Cu3Nd3Sb4 in I-43d, gap: HSE06, wavelength: 589, thickness: 500 by r2SCAN meta-GGA (remark: 4f levels left out) -> calculated EP at the smallest direct gap 0.21 eV
bismuth sulfate in C2/c by r2SCAN meta-GGA -> calculated EP at the smallest direct gap 0.90 eV
BiLa3O6 in R-3, gap: HSE06, wavelength: 589, thickness: 500 by r2SCAN meta-GGA -> calculated EP at the smallest direct gap 0.01 eV
KInSe2 in I-42d by r2SCAN meta-GGA -> calculated EP at the smallest direct gap 1.95 eV
Ba2WO5 in Pnma by r2SCAN meta-GGA -> calculated EP at the smallest direct gap 0.28 eV
DySb3S6 in P2_1/m by r²SCAN+rVV10 (remark: 4f levels left out) -> calculated EP at the smallest direct gap 0.27 eV
YAlGeO5 in Pbam by r2SCAN meta-GGA -> calculated EP at the smallest direct gap 3.62 eV
chalcopyrite magnesium germanium phosphide by r²SCAN+rVV10 -> calculated EP at the smallest direct gap 0.00 eV
Cd3Te2S in Cc by r2SCAN meta-GGA -> calculated EP at the smallest direct gap 3.31 eV
barium zinc oxysulfide in Cmcm, gap: HSE06, wavelength: 589, thickness: 500 by r2SCAN meta-GGA -> calculated EP at the smallest direct gap 1.24 eV
Cu2BaO2 in I4_1/amd, gap: G0W0, wavelength: 589, thickness: 500 by r²SCAN+rVV10 -> calculated EP at the smallest direct gap 0.00 eV
InAlO3 in P63/mmc by r2SCAN meta-GGA -> calculated EP at the smallest direct gap 3.08 eV